{"compound": "Se8 Sn2 Ta1 Zr1", "space_group": "P2/m, no. 10", "system": "neutral Zr self-interstitial, 36-atom supercell", "method": "HSE06+D3(BJ)", "DOS within ~0.4 eV of EF [states/eV per atom]": 0.267}
{"compound": "Zr4GaSnN2", "space_group": "P-6m2", "system": "neutral Zr interstitial, 32-atom cell", "method": "r²SCAN", "DOS within ~0.4 eV of EF [states/eV per atom]": 0.452}